RPBE on rescaled PBEsol geometries gives aluminum as a solute on the (111) face of cubic cobalt (No. 225) (unreconstructed, with the B step (close-packed, with a triangular microfacet), on the vicinal (332) surface with terraces 11.3 Å wide, one Al per 7.3 Å of step) (remark: the same calculation in r2SCAN+rVV10 missed its lab check; the binding is too near zero to tell its sign) a binding energy to the step (from its best terrace site to its best step site, positive if it gathers at steps) of 0.05 eV, a change in the step energy per length (on moving the Al from the terrace to the step) of -7 meV/Å, a log10 of the ratio of its best step site's occupancy to its best terrace site's (dilute Boltzmann estimate at 25 °C) of 0.9, a log10 of the ratio of its best step site's occupancy to its best terrace site's (dilute Boltzmann estimate at 200 °C) of 0.5 and a log10 of the ratio of its best step site's occupancy to its best terrace site's (dilute Boltzmann estimate at 400 °C) of 0.4.
PBEsol predicts that bismuth as a solute on the (110) face of cubic molybdenum (No. 229) (unreconstructed, with the step along [1-11], on the vicinal (5 4 -1) surface with terraces 11.5 Å wide, one Bi per 8.1 Å of step) (remark: the same calculation in r2SCAN+rVV10 missed its lab check) has a binding energy to the step (from its best terrace site to its best step site, positive if it gathers at steps) of 0.57 eV, a change in the step energy per length (on moving the Bi from the terrace to the step) of -71 meV/Å, a log10 of the ratio of its best step site's occupancy to its best terrace site's (dilute Boltzmann estimate at 25 °C) of 9.7, a log10 of the ratio of its best step site's occupancy to its best terrace site's (dilute Boltzmann estimate at 200 °C) of 6.1 and a log10 of the ratio of its best step site's occupancy to its best terrace site's (dilute Boltzmann estimate at 400 °C) of 4.3.